Computed values

1. ZrTaC2 in R-3m, neutral C vacancy, 28-atom cell: DFT-PBE mean outward relaxation of the nearest neighbours around the defect 0.088 angstrom, max. displacement of host atoms 0.111 angstrom